Computed values

With DFT-HSE06, we obtain for interstitial Zn in 4H-SiC (space group P63mc) (4H polytype, neutral) (remark: from a small supercell, whose images affect the defect strongly) an on-site force constant of Zn (softest direction) of 5.2 eV/Å², an on-site force constant of Zn (intermediate direction) of 14.8 eV/Å² and an on-site force constant of Zn (stiffest direction) of 36.9 eV/Å².